First-principles data

- ScSiSe3 [R-3, #148], two-dimensional structure, 2 monolayers: rVV10 ionization energy 6.2 eV